Simulation summary

Within r²SCAN+rVV10, tricarbonyl(trimethylenemethane)ruthenium adsorbed on a full inhibitor layer of butanethiol (bound by BuSH + F* → C4H9S* + HF; 4.2 per nm²) on amorphous HfO2 with 6.7 F per nm² (1.19 nm² cell) (remark: not checked against measurements; one patch of a glass that a learned potential made; the slab has a lower form) is found to have an energy of molecular adsorption, with negative values meaning bound of -0.69 eV.
Diethylzinc adsorbed on a full inhibitor layer of aniline (bound by aniline → C6H6N* + ½ H2; 4.5 per nm²) on clean TiN(100) surface (1.78 nm² cell) was studied in r²SCAN+rVV10 (remark: not checked against measurements), where its energy of molecular adsorption, with negative values meaning bound equals -0.51 eV.
Within optB88-vdW//r²SCAN+rVV10, HfI4 adsorbed on a full inhibitor layer of aniline (bound by aniline → C6H6N* + ½ H2; 2.7 per nm²), less one molecule per cell, on clean (110) facet of W (1.48 nm² cell) (remark: not checked against measurements) is found to have an energy of molecular adsorption, with negative values meaning bound of -2.25 eV.
Within rev-vdW-DF2//r²SCAN+rVV10, tris(acetylacetonato)ruthenium adsorbed on a full inhibitor layer of (dimethylamino)trimethylsilane (bound by SiMe3(NMe2) → SiC5H14N* + ½ H2; 1.9 per nm²), less one molecule per cell, on clean (0001) facet of Ru (1.57 nm² cell) (remark: not checked against measurements) is found to have an energy of molecular adsorption, with negative values meaning bound of -0.74 eV.
Within optB88-vdW//r²SCAN+rVV10, dicarbonyl(cyclopentadienyl)cobalt adsorbed on a full inhibitor layer of acetic acid (bound by AcOH + OH* → C2H3O2* + H2O; 3.4 per nm²), less one molecule per cell, on amorphous SiO2 film surface with an areal OH density of 4.1/nm² (1.45 nm² cell) (remark: not checked against measurements; one patch of a glass that a learned potential made; the slab has a lower form) is found to have an energy of molecular adsorption, with negative values meaning bound of -0.81 eV.